Crystal	Theory	Remark	Result
titanium ad-atom on a single freestanding sheet of 2H-phase WSe2	HSE06	the same atoms are lower as another defect; not checked against measurements	formation energy when neutral (from hcp Ti) 3.16 eV
Ir substituting for W in free-standing monolayer 2H-WS2	rev-vdW-DF2	a lower bound, as the guest's own compounds aren't counted; not checked against measurements	formation energy when neutral (W-rich, with Ir from fcc Ir) 4.15 eV; formation energy when neutral (S-rich, with Ir from fcc Ir) 1.66 eV
Pt substituting for Se in free-standing monolayer 2H-MoSe2	r²SCAN+rVV10	not checked against measurements	formation energy when neutral (from fcc Pt and solid Se) 3.01 eV
neighbouring O_B + V_N pair in unsupported monolayer h-BN	r²SCAN+rVV10	the same atoms are lower as another defect; a lower bound, as the guest's own compounds aren't counted; not checked against measurements	formation energy when neutral (B-rich, with O from O2 gas) 6.84 eV; formation energy when neutral (N-rich, with O from O2 gas) 6.84 eV
(Fe_MoV_S) pair in suspended monolayer 2H-MoS2	rev-vdW-DF2	a lower bound, as the guest's own compounds aren't counted; not checked against measurements	formation energy when neutral (Mo-rich, with Fe from bcc Fe) 3.07 eV; formation energy when neutral (S-rich, with Fe from bcc Fe) 1.73 eV
single Sb adatom on a freestanding 1T-PtSe2 monolayer	rev-vdW-DF2	depends on the cell's size; not checked against measurements	formation energy when neutral (from solid Sb) 1.41 eV
Cr substituting for Mo in free-standing monolayer 2H-MoTe2	r²SCAN+rVV10	not checked against measurements	formation energy when neutral (from bcc Cr and bcc Mo) 0.68 eV